When Al₃Ga₃S₆TeSe₂ (Cm, No. 8) is calculated with BEEF-vdW, the ΔE_mix vs. Cm AlGaS₂Se and Cm AlGaS₂Te is 1.085 meV/atom.